First-principles data

orthorhombic P (space group Cmce), black phosphorus structure, a < c < b, shear on (010) along [101], other stresses relaxed; r2SCAN+rVV10; minimum P–P distance at maximum stress among atoms that are neighbors in the unstrained crystal: 2.21 angstrom; d_max(P–P) at peak stress over the neighbour pairs of the undeformed lattice: 2.25 angstrom